r2SCAN+rVV10 gives the (11-20) facet of InSbSeZn (space group R3m) an ionization potential (IP) of 4.86 eV. r2SCAN+rVV10 gives the (10-14) surface of NaScSe2 (space group R-3m) an ionization potential (IP) of 5.25 eV. r2SCAN+rVV10 predicts that the (10-14) facet of BrClNa2 (space group R-3m) has an ionization potential (IP) of 6.47 eV. r2SCAN meta-GGA gives the (2-1-12) surface of BaSiTeO6 (space group P312) an ionization potential (IP) of 6.36 eV. r2SCAN meta-GGA gives the (100) facet of CsTlF4 (cesium thallium fluoride) (space group Pbcm) an ionization potential (IP) of 6.17 eV. r2SCAN+rVV10 predicts that the (001) facet of AlCuP2S6 (space group C2) has an ionization potential (IP) of 5.68 eV. r2SCAN+rVV10 gives the (110) surface of CsCl-type TlI (space group Pm-3m) an ionization potential (IP) of 5.68 eV. Experiment gives TlI (Cmcm) an ionisation energy of 5.6 eV (photoelectric emission). r2SCAN meta-GGA gives the (210) surface of orthorhombic Y2TiO5 (space group Pnma) an ionization potential (IP) of 6.58 eV. r2SCAN+rVV10 predicts that the (001) facet of O6Si2Ti (space group C2) has an ionization potential (IP) of 8.46 eV. r2SCAN meta-GGA gives the (01-11) facet of Gd2HgO4 (gadolinium mercury oxide) (space group P-3m1) an ionization potential (IP) of 5.68 eV. r2SCAN+rVV10 predicts that the (011) facet of Al2BaSe2Te2 (space group Cccm) has an ionization potential (IP) of 5.90 eV. r2SCAN+rVV10 predicts that the (10-1) surface of Sn4SI6 (space group C2/m) has an ionization potential (IP) of 5.65 eV. r2SCAN meta-GGA gives the (101) surface of Ba2MgSi2O7 (space group P-421m) an ionization potential (IP) of 5.23 eV. r2SCAN+rVV10 predicts that the (001) facet of FIPb (space group P4/nmm) has an ionization potential (IP) of 6.70 eV. r2SCAN meta-GGA gives the (001) facet of rorisite (CaClF) an ionization potential (IP) of 8.40 eV. r2SCAN meta-GGA gives the (110) facet of zinc-blende CdS an ionization potential (IP) of 6.25 eV. As measured, CdS (phase not stated) has an ionisation energy of 6.7 eV (single crystal, (110) face, 1x1 surface). r2SCAN meta-GGA gives the (100) facet of SiCH4Br (space group Pbca) an ionization potential (IP) of 6.97 eV. r2SCAN+rVV10 gives the (001) facet of MgHg2CdTe4 (magnesium mercury cadmium telluride) (space group I-42m) an ionization potential (IP) of 5.63 eV. r2SCAN meta-GGA predicts that the (011) facet of Ba3S5Si (space group Pnma) has an ionization potential (IP) of 4.23 eV. r2SCAN meta-GGA gives the (001) facet of BaGaF5 (barium gallium fluoride) (space group P212121) an ionization potential (IP) of 7.89 eV. r2SCAN+rVV10 predicts that the (001) facet of Cs2RuO4 (cesium ruthenium oxide) (space group Pnma) has an ionization potential (IP) of 3.32 eV. r2SCAN meta-GGA gives the (110) surface of AlSb (space group F-43m) an ionization potential (IP) of 5.08 eV. In experiments on it, the ionisation energy is 5.22 eV (single crystal, (110) face, 2e+17 carriers per cm³, 300 K, p-type, photoemission threshold). r2SCAN meta-GGA predicts that the (110) surface of LiAlS2 (space group I-42d) has an ionization potential (IP) of 6.60 eV. r2SCAN+rVV10 predicts that the (101) facet of Gd3RuO7 (gadolinium ruthenium oxide) (space group Cmcm) has an ionization potential (IP) of 5.34 eV.